According to HSE06, a Si dangling bond (backed by two Si and one O) with added H near the interface of HfO2/SiO2 on Si(001) (model 2) (0.6 Å into the Si from interface 1, the upper (001) face of Si against SiO2) (remark: one site in one model; a lower structure may be missing; this method missed its lab check) has a binding energy (positive = bound) relative to interstitial H located 6.5 Å into the Si, with the Fermi level at the Si valence band maximum of 2.00 eV, an Eb (relative to H_i at 6.5 Å depth in Si, EF = EV + Eg/2 of Si, positive if bound) of 2.81 eV and an energy gained on trapping H from an interstitial site 6.5 Å deep in the Si with EF at the bottom of the Si conduction band of 2.58 eV.